Computed values

* Bi₂Pd₆Si (No. 71): r2SCAN ε1 at 633 nm -8.3, ε2 at 633 nm 17
* BiCsTl₂ (No. 59): r²SCAN+rVV10 ε1 at 633 nm 7.3, ε2 at 633 nm 16
* La₄Pt₃Rh (No. 25): r2SCAN ε1 at 633 nm 5.6, ε2 at 633 nm 19
* V2Mo8Al (C2/m): r2SCAN ε1 at 633 nm -3.1, ε2 at 633 nm 33
* Cu2AuGeS4 (I-42m): r2SCAN ε1 at 633 nm 7.1, ε2 at 633 nm 1.2
* AgCuLa (No. 12): r2SCAN ε1 at 633 nm -5.6, ε2 at 633 nm 12
* Ag₆ScZn₈ (No. 148): r2SCAN ε1 at 633 nm -18, ε2 at 633 nm 21
* Ni8Si2P (C2/m): r2SCAN ε1 at 633 nm -0.53, ε2 at 633 nm 19
* Ni₁₅Sn₄V (No. 123): r2SCAN ε1 at 633 nm -11, ε2 at 633 nm 24
* LiNi₂P₂ (No. 139): r2SCAN ε1 at 633 nm -5.8, ε2 at 633 nm 9.7
* Cu₂Ga₄La₃ (No. 12): r2SCAN ε1 at 633 nm 0.61, ε2 at 633 nm 16
* Mg₁₇Y₂ (No. 166): r2SCAN ε1 at 633 nm -23, ε2 at 633 nm 25
* Au₂MnZr₆ (No. 189): r2SCAN ε1 at 633 nm -2.3, ε2 at 633 nm 18
* GaIr₂Y₂ (No. 15): r2SCAN ε1 at 633 nm 1.6, ε2 at 633 nm 17
* EuIr2B2 (Fddd): r2SCAN ε1 at 633 nm 6.4, ε2 at 633 nm 11
* Nb₄ScTa (No. 2): r2SCAN ε1 at 633 nm -11, ε2 at 633 nm 19
* AlGaLa₂Pd₄ (No. 164): r2SCAN ε1 at 633 nm -2.4, ε2 at 633 nm 9.2
* Ag₁₀BaIn₂ (No. 69): r2SCAN ε1 at 633 nm -19, ε2 at 633 nm 11
* Sr2Ag3Zn4Sn (P-4m2): r2SCAN ε1 at 633 nm -13, ε2 at 633 nm 20
* A-site-ordered perovskite YCu3Mn4O12 (Im-3): r²SCAN+U ε1 at 633 nm 6.8, ε2 at 633 nm 4.6
* Cr₂IrRh (No. 65): r2SCAN ε1 at 633 nm -7.0, ε2 at 633 nm 25
* GeIr₂Mg₂ (No. 71): r2SCAN ε1 at 633 nm -1.7, ε2 at 633 nm 12
* RuTa₃W (No. 63): r2SCAN ε1 at 633 nm 6.8, ε2 at 633 nm 39
* Hf2Ir6B (Fm-3m): r2SCAN ε1 at 633 nm 14, ε2 at 633 nm 18
* CuPt₃Sb₄Sr₂ (No. 115): r2SCAN ε1 at 633 nm -2.5, ε2 at 633 nm 8.4
* Sc5ZrRu6 (Immm): r2SCAN ε1 at 633 nm 6.8, ε2 at 633 nm 11
* TaMo5 (P4/mmm): r2SCAN ε1 at 633 nm 0.41, ε2 at 633 nm 27
* HfNiCuSi2 (I-4m2): r2SCAN ε1 at 633 nm 5.0, ε2 at 633 nm 21
* MgRh₂Sr₂ (No. 127): r2SCAN ε1 at 633 nm -0.10, ε2 at 633 nm 17
* PdRh₃Sc₄ (No. 123): r2SCAN ε1 at 633 nm -5.0, ε2 at 633 nm 10
* YSc3Al8 (P3m1): r2SCAN ε1 at 633 nm 0.33, ε2 at 633 nm 29
* Al₃FeNi₂ (No. 123): r2SCAN ε1 at 633 nm -2.9, ε2 at 633 nm 15